First-principles data

* Ca₂SnSe₆O, nanosheet: DFT-PBE E_form -0.70 eV atom⁻¹
* Zn₅S₃SeTe in No. 21: vdW-DF-cx CBM effective mass 0.13 mₑ